DFT results

When aqueous Si-H bond oxidation with AcOOH as the oxidant in the Si(GeH3)2(OH)-H cluster used to model SiGe (alternative to the lowest reaction path found, via single-step oxidation, 3 extra explicit waters, c(etchant) = 1 mol/L) is calculated with ωB97M-V/C-PCM//B3LYP-D4 (remark: this method missed its lab check; probably too high, as this functional overestimates saddles with a long O-O bond), the Gibbs energy barrier at 25 °C (largest rise from the reactants or any minimum reached first) is 131.5 kJ/mol.
We ran r²SCAN-D4/SMD//B3LYP-D4 on the H3PO4-facilitated splitting of the Si–N linkage of Si(NHSiH3)3-NH2 (a molecular model of silicon nitride) by water in aqueous media (3 additional explicit water molecules, 1 M etchant, associative pathway, not the lowest path found) (remark: this method missed its lab check; ωB97M-V's Si-N barriers are far below those from measured etch rates) and found that its Gibbs energy barrier at 25 °C (largest rise from the reactants or any minimum reached first) is 58.2 kJ/mol.
We ran PBE0-D3(BJ)/SMD//B3LYP-D4 on the breaking of the silicon-silicon bond in Si(OH)3-SiH3 (a molecular model of silicon) by HF under aqueous conditions (3 additional explicit water molecules, 1 M etchant, associative pathway, not the lowest path found) (remark: this method missed its lab check) and found that its Gibbs energy barrier at 25 °C (largest rise from the reactants or any minimum reached first) is 76.3 kJ/mol.
We ran ωB97M-V/SMD//B3LYP-D4 on the aqueous SiF3-OPO(OH)2 + HF2⁻ reaction (Si–O cleavage, cluster model of phosphosilicate glass) (3 additional explicit water molecules, 1 M etchant, associative pathway, not the lowest path found) (remark: this method missed its lab check) and found that its Gibbs energy barrier at 25 °C (largest rise from the reactants or any minimum reached first) is 30.7 kJ/mol.